{"compound": "FeAlSi", "space_group": "Fdd2", "method": "DFT (r2SCAN)", "calculated density [g/cm^3]": 5.10, "energy relative to competing phases [meV/atom]": 116, "E_coh [eV atom⁻¹]": 4.47, "density of states at the Fermi energy [per eV per atom]": 0.20}
{"compound": "Ni2Ge3O6(CO3)2", "space_group": "C2/m", "method": "hybrid DFT (HSE06)", "computed smallest valence-to-conduction band separation at the same k-point [eV]": 4.33, "computed Eg (with SOC) [eV]": 4.31, "calculated density [g/cm^3]": 4.55, "energy relative to competing phases [meV/atom]": 157}